{"compound": "second transition state in the aqueous cleavage of the B-O bond of B(OH)F-OSi(OH)3 (a cluster model of borosilicate glass) by water (helped by H3PO4)", "system": "3 further explicit waters, etchant at 1 mol/L, associative path; at this point: H transfer", "method": "ωB97M-V/SMD//B3LYP-D4", "Wiberg bond order between the central B and the leaving O": 0.76, "partial charge on the central B from IAO population analysis [e]": 0.96, "partial charge on the leaving oxygen from intrinsic atomic orbital analysis [e]": -0.89}
{"compound": "aqueous oxidation of the Ge-Ge bond of GeH(GeH3)(SiH3)-GeH3 (a cluster model of SiGe) by HO2⁻", "system": "3 further explicit waters, etchant at 1 mol/L, one-step oxidation", "method": "ωB97M-V/C-PCM//B3LYP-D4", "remark": "this method missed its lab check; probably too high, as this functional overestimates saddles with a long O-O bond; ωB97M-V's barriers for Ge and SiGe are far above those from measured etch rates", "overall free-energy barrier ΔG‡ (25 °C, largest climb from the reactants or any earlier minimum) [kJ mol⁻¹]": 116.7, "log10(k_Eyring/s⁻¹) per bond at 25 °C with 1 mol/L etchant": -7.7}
{"compound": "bare Mo(110)", "system": "Al atom (bonded to 4 Mo of the surface) of the adsorbed product of the step AlMe* → Al* + Me* (earlier: AlMe3 monomer dissociates at its bond to Me, then the fragment gives Me to the face), coverage 0.89 per nm²", "method": "PBEsol ΔSCF on r²SCAN+rVV10 geometries", "remark": "its lab check passed, but had no case like this; its calibration, in a metal, may not carry over; the product may have lower forms", "BE(Al 2p3/2) relative to the Fermi edge with single-line experimental calibration [eV]": 71.96}
{"compound": "rhenium atom replacing molybdenum next to a missing sulfur atom in a free-standing 2H-MoS2 monolayer", "method": "r²SCAN+rVV10", "remark": "such values missed their lab check", "(+/0) level relative to the valence band maximum [eV]": 0.46, "(+/0) level's depth below the conduction band minimum [eV]": 1.31, "(+1/0) charge transition level relative to the vacuum level [eV]": -5.70, "(0/−) level relative to the valence band maximum [eV]": 1.59, "(0/−) level's depth below the conduction band minimum [eV]": 0.18, "(0/-1) charge transition level relative to the vacuum level [eV]": -4.57}